DFT results

| compound | symmetry | case | functional | remark | result |
|---|---|---|---|---|---|
| polar orthorhombic HfO2 (space group Pca2₁) | - | (101) film, -1% epitaxial strain | DFT-r2SCAN | not checked against measurements | mean strain-clamped static permittivity, electronic plus ionic 21.0; out-of-plane static relative permittivity of the film, strain-clamped 20.8; ε∞ (mean) 4.71; static dielectric constant along the long a axis at fixed strain 18.9; b-axis static k value at fixed strain 22.4; static dielectric constant along the polar c axis at fixed strain 21.7 |
| O-terminated TiN(111) (1 ML of O on the sites of the next N layer, with H on one third of the O atoms) | - | Al atom (bonded to 3 Cl, and to O of the surface) of intact adsorbed AlCl3, θ = 1.08 nm⁻² | PBEsol ΔSCF on r2SCAN+rVV10 geometries | its lab check passed, but had no case like this; an idealized termination; its calibration, in a metal, may not carry over | Al 2p3/2 binding energy (referenced to the Fermi level, calibrated to one measured line) 75.04 eV |
| dissociation of Ru(CH3CH(CH2)CH3)Cl3* into Ru(CH3C(CH2)CH3)Cl3* and H* on Al-terminated RuAl(100) | - | - | r2SCAN+rVV10//rev-vdW-DF2 | this method puts whole depositions too far uphill | reaction energy at infinite separation of the adsorbed species 0.29 eV |
| 2×1-reconstructed clean Ge(001) surface at −1.5% biaxial in-plane strain | - | reaction BH3(g) → BH2* + H* (dissociative adsorption) at the two atoms of one dimer (bare Ge and bare Ge), 2.48 nm² surface cell | r2SCAN+rVV10 | this method missed its lab check on barriers; other bonds change too | reverse barrier 0.16 eV |
| adsorbate-free Cu(111) against model SiOCH (methylated a-SiO2, 2.8 Si-bound CH3 and 1.4 OH per square nanometre) | - | initial uptake of TaCl5 after the inhibitor (dimethylamino)trimethylsilane (100 Pa; a layer with a one-molecule gap in each cell wherever it stays, which leaves SiOCH with none), p_precursor = 10 Pa | transition-state theory on r2SCAN+rVV10 (no better than guessing on published processes) | this method missed its lab check on sticking probabilities; first steps on ideal surfaces, not a film's selectivity; one patch of a glass that a learned potential made; the slab may have a lower form; this approach missed its lab check on selectivity | log10[uptake rate on Cu(111) / uptake rate on SiOCH] at 250 °C 1.3 |
| Si substituting for Al at the metastable form of the coincidence interface of RuAl(110) with O-terminated α-quartz SiO2(0001) | - | solute on an Al site 2.7 Å from the interface, one per 1.26 nm², 10:6 cell match, 0° rotation, SiO2 strain 1.1% and -1% | DFT-r2SCAN | not checked against measurements; an idealized interface, with no sites tried inside the SiO2; the partner has distorted; the clean interface may be only metastable; may not be fully relaxed; the host has moments that may be an artifact; the interface was relaxed in a higher electronic state | solute binding energy relative to a substitutional site in bulk RuAl, negative if bound 0.14 eV |
| Cu | #225 | pair of substitutional Mg and F atoms on the Cu sublattice, 108-site supercell, 4.04 Å apart, on lattice sites 3.57 Å apart, sharing no host neighbours | DFT-r2SCAN | - | relaxation volume difference ΔΩ_rel (pair minus sum of isolated defects) 0.8 Å^3; maximum host-atom displacement 0.07 Å; Mg Bader charge 1.53 e; shortest Mg-Cu interatomic distance 2.57 Å; off-center displacement of Mg 0.01 Å; F Bader charge -0.75 e |
| amorphous gallium zinc oxide with an atomic Ga:Zn ratio of 1:1 | - | O atom (bonded to 2 Ga and 1 Zn; 2.66 Å from the defect) at interstitial H (charge +1; as a hydroxyl; nearest metals Ga at 2.3 Å, Zn at 2.3 Å, Ga at 2.4 Å, Ga at 2.6 Å and Zn at 2.8 Å) | DFT-r2SCAN | not checked against measurements; a learned potential made the glass; without the cell's charged background, about 0.2 eV higher per unit of positive charge; with the core hole its sign may differ | O 1s binding energy shift in the initial-state approximation, relative to the O mean in the pristine film -0.26 eV; initial-state O 1s core-level binding energy shift relative to the same atom in the defect-free structure 0.13 eV |